Calculations on an O vacancy near the interface of SiO2 on Si3N4 (model 2) (z = 0.6 Å into a-SiO₂ (z = 0 at interface 1), bonding neighbors: 2 Si) with DFT-r2SCAN (remark: one site in one model; a metastable level in HSE06; the same calculation in HSE06 missed its lab check) yield an E(+2/+1) − EV, with EV of amorphous Si₃N₄ of 0.12 eV and an E(+1/0) − EV, with EV of amorphous Si₃N₄ of 0.08 eV.

With r2SCAN+rVV10, we obtain for a ZrSSe/SnS₂ van der Waals bilayer sliding from AbC AbC to AbC BcA stacking, upper ZrSSe layer with Se facing SnS₂, S facing vacuum and Zr in between (stacking notation starts at the bottom, capitals mark anions, common in-plane lattice imposed on the layers) (remark: not checked against measurements) an AbC AbC-stacked interlayer binding energy of 16.81 meV/Å^2, an interlayer slip barrier from AbC AbC stacking of 22.58 meV per unit cell, an area-normalized sliding barrier from AbC AbC stacking of 1.912 meV/Å^2, an interlayer sliding barrier out of the AbC BcA stacking of 9.31 meV per unit cell and a theoretical interlayer shear strength, sliding out of AbC AbC stacking of 410 MPa.

Calculations on intact adsorbed MeSH on clean m-ZrO₂(-111) (coverage 0.75 × 10¹⁴ cm⁻²) with r2SCAN on r2SCAN+rVV10 geometries (remark: at best metastable, as a reacted form is lower) yield an adsorption-induced vacuum level shift ΔE_vac (relative to the surface without adsorbate) of -0.26 eV.

Calculations on a surface O atom (bonded to 2 Sn, and to Sn of the adsorbate; 0.7 Å below the adsorbate-free surface's top heavy atom) beside the adsorbed product of the step O-H* + O-Sn(NMe2)3* → (O)2Sn(NMe2)2* + HNMe2 (earlier: Sn(NMe2)4 binds at O-H and loses NMe2 as HNMe2) on hydroxylated rutile SnO2(110), with 4.7 terminal OH and 4.7 bridging OH per nm² (coverage 0.78 per nm²) with r2SCAN+rVV10 (remark: the product may have lower forms) yield a d_O-Sn of 2.10 Å and an O–Sn bond length to the adsorbate of 2.02 Å.

With harmonic transition-state theory on optB88-vdW//rev-vdW-DF2, we obtain for the reaction Mo((CH3)3CN)2(N(CH3)2)2* → Mo((CH3)3CN)2(CH3NCH2)(N(CH3)2)* + H* on Mo(321) precovered with 9.0 NH per nm² (1.67 nm² cell) (remark: the same calculation in rev-vdW-DF2 missed its lab check on clean surfaces' barriers; the layer rearranges into a higher form than its reference, and a lower one may exist; it may split as it lands; the search may have missed a lower arrangement of the layer; may be too fast, as any rise to the separated fragments isn't counted) a decadic logarithm of the forward rate coefficient in s⁻¹ at 200 °C of 7.9, a decadic logarithm of the forward rate coefficient in s⁻¹ at 300 °C of 9.0 and a decadic logarithm of the forward rate coefficient in s⁻¹ at 400 °C of 9.9.

Calculations on the band of the Ge-H stretch of GeH bonded to three Ge (4 modes per cell) at the reacting site after the step Ge-H* + Hf(NMe2)4 → Ge-Hf(NMe2)3* + HNMe2 on Ge(111) with each topmost Ge atom capped by a single H (cell area 1.2 nm²) with rev-vdW-DF2 (remark: the product may have lower forms) yield a mean bond distance of the stretching bonds of 1.565 Å.

Calculations on an O atom (bonded to 2 In and 2 Zn; 3.38 Å from the defect) at interstitial H (charge -1; as a hydroxyl; nearest metals Zn at 2.5 Å, Zn at 2.7 Å, In at 2.8 Å, In at 2.8 Å and In at 2.9 Å) in amorphous In-Zn-O with In:Zn = 5:1 with DFT-r2SCAN (remark: such values missed their lab check; a learned potential made the glass; it may ionize in a larger cell; metals trap two of the electrons, and in HSE06 such forms are almost never as stable as charge +1) yield an electric quadrupole coupling constant C_Q of the O-17 nucleus of -2.92 MHz and an EFG tensor asymmetry of 0.71.

With r2SCAN with semicore states, we obtain for a Zn atom (bonded to 4 O at 1.94 to 2.21 Å) in amorphous In-Zn-O with In:Zn = 1:5 (quenched sample no. 4, free of defects) (remark: such values missed their lab check; a learned potential made the glass; the sign means little, as η is near 1) a ⁶⁷Zn quadrupolar coupling constant C_Q of 14.2 MHz.

With r2SCAN+rVV10, we obtain for hexafluoroacetylacetone (enol) adsorbed on fluorinated bixbyite Y2O3(111), with 3.1 bridging F per nm² (adsorbed without dissociation, 0.52/nm²) (remark: at best metastable, as a reacted form is lower in r2SCAN+rVV10) a largest Δd(C-F) on adsorption of 0.060 Å.

Calculations on a Si atom (bonded to 3 O at 1.62 to 1.64 Å and 1 Si at 2.54 Å; 1.4 Å from the defect's centre; 2.2 Å into the amorphous SiO2 from the interface) at an O vacancy (charge 0; 0.9 Å into the amorphous SiO2 from the interface) in a stack of SiO2 on Si(110) with HSE06 ΔSCF (remark: atoms' shifts narrowly missed their lab check; one small model of the interface; the frozen core made Si's shifts 12% too large in test molecules; includes this model's interface dipole) yield a binding-energy shift of the Si 2p photoemission line from its mean position in the defect-free Si interior of 2.86 eV.

With optB88-vdW//rev-vdW-DF2, we obtain for adsorbed cyclo-CH₂CH₂CHCHCH on the (100) surface of rhodium (remark: the same calculation in rev-vdW-DF2 missed its lab check) a formation energy relative to CH₄(g) and H₂(g) of 3.41 eV.

With HSE06 ΔSCF on r2SCAN geometries, we obtain for a S-for-N substitution adjacent to a S-for-N substitution in 2H-aluminium nitride (charge 0, atom: S with 4 Al at 2.14 to 2.25 Å, part of the defect) (remark: such values missed their lab check, which had only other elements) a S 2p binding energy minus that of sulfur substituting for nitrogen in charge state +1 of -1.35 eV.

With PBEsol ΔSCF on r2SCAN geometries, we obtain for an Al-for-La substitution adjacent to a Sr-for-La substitution in hexagonal lanthanum(III) oxide (charge -1, atom: Al with 4 O at 1.79 to 1.81 Å, part of the defect) (remark: such values missed their lab check, which had only other elements) an Al 2p binding energy minus that of aluminum substituting for lanthanum in charge state 0 of -0.16 eV.

With DD-RSH-CAM, we obtain for Rh on Mg's site in rutile MgF2 (space group P42/mnm) (remark: less sure for a partly filled d or f shell; the host's gap may be too wide) an ε(+1/0) − Ev of 7.47 eV, a donor ionization energy (+1/0) of 6.75 eV, an acceptor ionization energy (0/−1) of 9.59 eV and an Ec − ε(0/−1) of 4.63 eV.

With RPBE on rescaled rev-vdW-DF2 geometries, we obtain for subsurface F migration toward the Si-terminated (112) surface of tetragonal-phase WSi₂ (F coverage 4.8 nm⁻² (4 per cell), least strongly bound atom, lowest-energy site at depth 2.15–4.3 Å → lowest-energy subsurface site at depth ≤ 2.15 Å, others stay on the surface) (remark: not checked against measurements; metastable, as a structure with a displaced host atom lies lower) an overall activation energy (no ZPE) of 0.95 eV.

Calculations on Cd on Ga's site next to Cd on Ga's site in wurtzite GaN (space group P63mc) (net spin 1 μB at charge -1 and 0 μB at charge -2) with HISS (remark: the pair isn't bound at some charges; such barriers missed their lab check, and real ones can be far lower) yield a classical barrier for electron capture at charge state -1 (configuration-coordinate diagram) of 1.28 eV, a nonradiative electron capture barrier in the Marcus approximation, charge state -1 before capture of 1.72 eV and a ΔEb for h⁺ capture (Marcus), initial charge state -2 of 0.60 eV.

Calculations on dissolved W in RhAl (space group Pm-3m) (rich limits set by the pure elements or spontaneous vacancies, ignoring other compounds) with PBEsol on r2SCAN geometries (remark: the same calculation in r2SCAN missed its lab check) yield an activation energy for Rh-vacancy-mediated diffusion at equilibrium under Rh-rich conditions, referenced to the most stable site of 7.09 eV, an equilibrium activation energy Q for diffusion via Al vacancies in the Rh-rich limit, measured from its lowest-energy site of 3.31 eV, an equilibrium activation energy Q for diffusion via Rh vacancies in the Al-rich limit, measured from its lowest-energy site of 3.71 eV and an activation energy for Al-vacancy-mediated diffusion at equilibrium under Al-rich conditions, referenced to the most stable site of 7.67 eV.

Calculations on the gas-phase dissociation SeMe(tBu)⁺ → Se(tBu) + CH3⁺ with ωB97M-V//ωB97X-D3(BJ) (remark: not checked against measurements) yield a 0 K dissociation energy of 4.46 eV.

With PBE0-D3(BJ)/SMD//B3LYP-D4, we obtain for the Si–Si bond-breaking reaction between OH⁻ and SiF₃-Si(SiH₃)₂GeH₃, a cluster model for SiGe, in water (associative pathway, 3 additional explicit waters, etchant concentration 1 mol/L) (remark: this method missed its lab check; the change with temperature is unreliable) a lg(k/s⁻¹) per bond from Eyring theory at 80 °C and c(etchant) = 1 mol/L of 4.6.

With ωB97M-V/C-PCM//B3LYP-D4 with no outer waters, we obtain for the formation of [V(C₂O₄)(H₂O)₄]⁺ from [V(H₂O)₆]³⁺ and C₂O₄²⁻ in aqueous solution with release of 2 H₂O (ligand, in any protonation state: oxalate) (remark: the same calculation in ωB97M-V/SMD missed its lab check) a log10 of the stability constant at 25 °C of 37.1.

Calculations on CHN(C)CHCHN* → CHCHN* + CHNC* on Co/Si-terminated CoSi₂(110) with harmonic transition-state theory on rev-vdW-DF2 (remark: this method missed its lab check on barriers; the surface itself rearranges; the barrier may be far too high, as the path may not begin at the reactant's lowest pose) yield a decadic logarithm of the forward rate coefficient in s⁻¹ at 200 °C of 6.3, a decadic logarithm of the forward rate coefficient in s⁻¹ at 300 °C of 7.6 and a decadic logarithm of the forward rate coefficient in s⁻¹ at 400 °C of 8.5.

Calculations on monoclinic (P21/c) ZrO2 with Al on 3.12% of the cation sites and Cl on 1.56% of the anion sites (stress-free, one quasi-random Zr31AlO63Cl cell) with DFT-PBEsol (remark: not checked against measurements) yield a total energy relative to the ferroelectric orthorhombic phase (Pca21) of -49.7 meV per formula unit.

Calculations on Si diffusion by exchange with a vacancy in aluminium (Al) (space group Fm-3m) (Al-site substitutional–vacancy pair, vacancy also on the Al site) with DFT-r2SCAN (remark: this method missed its lab check on differences between solutes) yield an Ea for diffusion, equilibrium cv of 1.35 eV and an activation energy of diffusion at a fixed vacancy concentration of 0.62 eV.

Calculations on a P-for-Si substitution adjacent to a H interstitial defect in zirconium(IV) silicate (ZrSiO₄) (space group I4₁/amd) (charge -1, spin 1/2, about C1 symmetry, nucleus: Zr with 8 O at 2.20 to 2.36 Å, with the most spin) with DFT-HSE06 (remark: hardly checked against measurements for such a metal; this charge is never the stable one; much of the isotropic part may be the PAW potential's error; the isotropic part is numerically unsure by about 3 MHz; the orbital term is left out, and may be large; the isotropic part lacks core polarization) yield a ⁹¹Zr isotropic hyperfine coupling constant of 162 MHz.